## H/Si(110) (1 ML, one H on each top Si), surface Si atom (bonded to 4 Si; 1.9 Å below the surface's top heavy atom; one of 12 alike)
PBEsol ΔSCF on r²SCAN+rVV10 geometries results
E_B(Si 2p3/2) (E_vac = 0, calibrated to one experimental line): 104.07 eV
ΔBE(Si 2p3/2) vs. the substrate peak: 0.04 eV

## surface of dried amorphous SiO2, with exposed Si atoms under strain and 1.4 free OH per square nanometre, surface Si atom (bonded to 4 O, and to N of the adsorbate; 1.5 Å below the adsorbate-free surface's top heavy atom) beside intact adsorbed NMe3, surface coverage 0.69 nm⁻²
HSE06 ΔSCF on r²SCAN+rVV10 geometries results
remark: its lab check passed, but had no case like this; one small patch, and a learned potential made the glass; the surface is metastable, as it has a lower form
Si 2p3/2 core ionization energy (relative to the vacuum level of the surface with no adsorbate, calibrated using one experimental peak): 109.21 eV
ΔBE(Si 2p3/2) vs. the substrate peak: 0.35 eV